First-principles data

r²SCAN predicts that CrMnRh2 (P4/mmm) has a field gradient Vzz (Cr) of -0.71 ×10²¹ V/m², a field gradient's asymmetry (Cr) of 0.00, a quadrupole coupling size (Cr) of 2.57 MHz, a highest NQR line (Cr) of 1.29 MHz, a field gradient Vzz (Mn) of -0.71 ×10²¹ V/m² and a field gradient's asymmetry (Mn) of 0.00.
r²SCAN predicts that orthorhombic Ca$_5$CrN$_5$ (Pbcm, no. 57) has an electron density of states mass of 8.0 m_e, an effective density of conduction states at 300 K of 5.7e+20 per cm³, a distance to the next conduction band of its spin of 0.00 eV, a hole mass of 7.7 m_e, a hole density of states mass of 8.6 m_e and an effective density of valence states at 300 K of 6.3e+20 per cm³.
r²SCAN gives orthorhombic Ca$_3$Ni$_3$In (Cmcm, no. 63) a permittivity at 633 nm (ε1) of -5.0 and a permittivity at 633 nm (ε2) of 15.
r2SCAN+rVV10 predicts that monoclinic Ba$_5$InTe$_6$ (C2/m, no. 12) has a distance to the next valence band of its spin of 0.64 eV.